Simulation summary

ullmannite-type IrBiSe was studied in r²SCAN+D3(BJ)-ATM, where its formation energy per atom equals -0.34 eV atom⁻¹.
Within HSE06, a neutral Se monovacancy (V_Se) (site 1 of 3) in La8P3Se5 (R-3m) (pure-element reservoirs, 32-atom supercell) (remark: doubtful: it includes the strain energy of another functional's geometry) is found to have an E_f of 4.88 eV.
Within r2SCAN, neutral Pt on the Pd site (Pt_Pd) (site 3 of 7) in PtPd14Cu (Amm2) (pure-element reservoirs, 48-atom supercell) is found to have an E_f of -0.08 eV.
Within PBEsol, K2TlBr3 (Immm) is found to have an elastic Debye temperature θD of 139.7 K.
Within r²SCAN+SOC, an In substitutional on Pd (In_Pd) in Zr2Pd2Cu2GaAl (P-4m2) (x_In = 25%) is found to have a density of states within about 0.4 eV of the Fermi energy of 0.313 states/eV per atom.
the Ti5Se4 (101) surface (I4/m) (d_slab = 12.9 Å) was studied in HSE06 (remark: doubtful: it includes the strain energy of another functional's geometry), where its E_surf equals 1.40 J/m^2.
Within r²SCAN+D3(BJ), Zr2TaNbSe4Te4 (C2/m) is found to have a mean Ta–neighbor distance (6 nearest neighbors) of 2.795 Å and a mean Nb–neighbor distance (6 nearest neighbors) of 2.806 Å.
the Ag2Ga2SSe3 (100) surface (C2) (d_slab = 16.3 Å) was studied in GAM (remark: doubtful: it includes the strain energy of another functional's geometry), where its E_surf equals 0.45 J/m^2.